{"compound": "Ba6Sr4Mg2Ga2OsTa2W3O30", "space_group": "Immm", "method": "r²SCAN+U", "calculated VBM–CBM gap [eV]": 1.14}
{"compound": "calcium metaborate-I", "method": "an optimally tuned hybrid", "calculated VBM–CBM gap [eV]": 9.04}
{"compound": "KCd2AlTe4", "space_group": "I-42m", "method": "DD-RSH-CAM with spin-orbit coupling", "calculated VBM–CBM gap [eV]": 1.18}
{"compound": "GdRuBe2B2", "space_group": "Pbam", "method": "HSE06", "calculated VBM–CBM gap [eV]": 0.00}